PtSe3TeV (Pm), sheet, 1L nanosheet by HSE06+D3(BJ) (remark: doubtful) → ionization potential 5.39 eV
F6PbZr (Cmme), (110) slab, 6.2 Å slab by DFT (r2SCAN) → ionization potential 8.47 eV
Ca4PbTe5 (I4/mmm), (110) slab, 9.5 Å slab by DFT (r2SCAN) → ionization potential 4.61 eV
AsP (R-3m), sheet, 2 layers thick by vdW-DF3-opt2 → ionization potential 5.88 eV
Ag3RbSe2 (C2/m), (110) slab, 8.3 Å slab by DFT (r2SCAN) → ionization potential 4.31 eV
Pt2SSe3, sheet by hybrid DFT (HSE06) (remark: doubtful) → ionization potential 6.41 eV
Ac4CoCl5 (Immm), (100) surface, 8.0 Å film by hybrid DFT (HSE06) (remark: doubtful: this k-mesh is coarse for a metal) → ionization potential 2.76 eV
GeO4Ti (I-4m2), (100) slab, 9.3 Å slab by DFT (PBEsol) → ionization potential 6.99 eV
Nb2O11W2 (R-3m), sheet, 1L nanosheet by DFT-LDA → ionization potential 9.20 eV
In2Ga2Se3Te, neutral Se vacancy (site 2 of 3) in a sheet, 32-atom cell by HISS+SOC (remark: doubtful) → ionization potential 6.04 eV
ordered Sn0.75Ge0.25SSe, neutral Se vacancy (site 1 of 4) in a sheet, cell size N_atoms = 36 by SCAN+rVV10 → ionization potential 5.87 eV
vacancy-ordered double perovskite Cl6Cs2Zr, (111) slab, 12.0 Å slab by hybrid DFT (HSE06) → ionization potential 7.79 eV
PbN3Br (Pnma), (010) surface, 8.4 Å film by WC → ionization potential 6.16 eV
ordered GaP0.4Sb0.6 (Imm2), (010) slab, 10.3 Å slab by HLE16 → ionization potential 5.94 eV
CdGa4Bi4S (R3m), (010) surface, 8.9 Å film by HISS → ionization potential 4.80 eV
corundum-type V2O3 (R-3c), (10-11) surface, 6.0 Å film by DFT (r2SCAN) → ionization potential 4.14 eV
S3Sc2 (P-3m1), sheet, 3 layers thick by r2SCAN+D3(BJ) → ionization potential 7.18 eV
matlockite-type BaFI (P4/nmm), (100) surface, 6.9 Å film by DFT (PBEsol) → ionization potential 4.82 eV
GeO, sheet by hybrid DFT (HSE06) → ionization potential 6.26 eV
F6GaLiTl2 (P-3m1), (11-20) slab, 11.7 Å slab by HSEsol → ionization potential 8.22 eV
HgLi2Se4Si (I-42m), (100) slab, 8.6 Å slab by DFT (r2SCAN) → ionization potential 5.06 eV
Ra2SrPo3 (P-3m1), (10-10) surface, 8.7 Å film by DFT (r2SCAN) → ionization potential 4.36 eV
BaAuSbSe3 (P21/m), (010) surface, 6.1 Å film by DFT (PBEsol) → ionization potential 4.48 eV
B2F2O3Pb (P31m), sheet, 1L nanosheet by DFT (PBEsol) (remark: doubtful) → ionization potential 10.78 eV